According to HSE06-D3(BJ)//r2SCAN+rVV10, the reaction O-ZnCl* + H2O → O-Zn(OH)* + HCl (co-reactant's ligand exchange; following O-H* + ZnCl2 → O-ZnCl* + HCl; the grafted Zn is bonded to one O and one OH of the surface) on α-cristobalite SiO2(101) with 4.9 single silanols per nm² (1.63 nm² cell) (remark: not checked against measurements) has an adsorption energy E<sub>ads</sub> of the reactant (negative = exothermic) of -0.98 eV, an energy of reaction ΔE<sub>r</sub> (reactants and products both separated) of 0.94 eV, an energy of the separated products relative to the separated reactants for the best site identified of 0.80 eV, a relative energy of the adsorbed product state before desorption (separated reactants = 0) of 0.49 eV and a ΔE for desorption of the volatile product of 0.45 eV.